Computed values

c-BN, Cu replacing B, charge +1, spin 3/2, about Td symmetry, nucleus: B with 4 N at 1.56 to 1.57 Å, 3.62 Å from the atom with the most spin, mean of 6 alike / HSE06 hybrid DFT (remark: in a test radical the isotropic part was over 25% off the all-electron value) / isotropic component of the boron-11 hyperfine interaction -0.33 MHz / dipolar hyperfine coupling T of ¹¹B (A∥ = a_iso + 2T) 0.37 MHz